According to r2SCAN, Ba<sub>2</sub>BiI (R-3m, #166) has a mean electron mass of 0.40 electron masses.
According to r2SCAN, NaZnCdInS<sub>4</sub> (P1, #1) (P1 chemical order, 80% hetero-pairs) has a mean electron mass of 0.20 electron masses.
At the r2SCAN level, Ga4BPAs4 (Imm2) shows a mean electron mass of 0.27 electron masses.
According to PBEsol, Cd2ZnS2Se (P3m1) (at 1.5 GPa) has a mean electron mass of 0.10 electron masses.
At the LDA level, indium(I) fluoride (Fm-3m, #225) shows a mean electron mass of 0.10 electron masses.
According to PBEsol, tin(IV) oxide (Fd-3m, #227) (applied [110]–[001] shear of +3%) has a mean electron mass of 0.32 electron masses. As measured, unstrained SnO2 (P42/mnm) has an electron mass of 0.3 m_e (density-of-states).
According to HSE06, chalcopyrite MgSiP2 (I-42d) (+1% uniaxial strain along [100], other dimensions held) has a mean electron mass of 0.34 electron masses.
At the rev-vdW-DF2 level, PdS<sub>6</sub>Br<sub>2</sub> (P-1, #2) shows a mean electron mass of 1.08 electron masses.
According to SCAN, Na<sub>2</sub>SiSe<sub>3</sub> (Cmc2<sub>1</sub>, #36) (remark: doubtful: the cell isn't fully relaxed) has a mean electron mass of 0.33 electron masses.
At the PBEsol+D3 level, Ca<sub>2</sub>ZnAsSb (Cmc2<sub>1</sub>, #36) shows a mean electron mass of 0.31 electron masses.
At the r²SCAN+D3(BJ) level, C8H8O2Se2 (P-1) shows a mean electron mass of 2.08 electron masses.
According to mBJ, Al2PAs (Pmn21) (-2.4% uniaxial strain along [010]) has a mean electron mass of 0.36 electron masses.
At the r2SCAN level, tetragonal silver gallium disulfide shows a mean electron mass of 0.17 electron masses.
According to vdW-DF-C09, Cd2Zn2SSe3 (P3m1) has a mean electron mass of 0.09 electron masses.
At the mBEEF level, InTlF<sub>6</sub> (R-3, #148) shows a mean electron mass of 0.56 electron masses.
According to PBEsol, HfTiO4 (Pm) (on the lattice of HfZrO4) (remark: doubtful) has a mean electron mass of 1.97 electron masses.
According to r²SCAN+D3(BJ), C<sub>10</sub>H<sub>8</sub>N<sub>2</sub> (P2<sub>1</sub>/c, #14) has a mean electron mass of 4.40 electron masses.
At the HSE06 level, HfZrSi<sub>4</sub>C<sub>6</sub> (Cm, #8) shows a mean electron mass of 0.33 electron masses.
At the HLE16 level, orthorhombic potassium metaaluminate (biaxially strained by +1.6% in the (001) plane) shows a mean electron mass of 0.53 electron masses.
At the PBEsol+D3(BJ) level, CsCdCO3F (P-6m2) shows a mean electron mass of 0.38 electron masses.
According to PBEsol, KH<sub>2</sub>PO<sub>3</sub>Te (Cm, #8) has a mean electron mass of 0.60 electron masses.
According to SCAN+rVV10, Ga<sub>3</sub>AlPAs<sub>3</sub> (P3m1, #156) (biaxially strained by +2% in the (10-10) plane) has a mean electron mass of 0.07 electron masses.
According to PBEsol, Cu4InGaAl2S8 (Amm2) (-1% strain applied along the [100] axis) has a mean electron mass of 0.16 electron masses.
At the HSE06+D3(BJ) level, alpha-divanadium pentoxide shows a mean electron mass of 3.05 electron masses.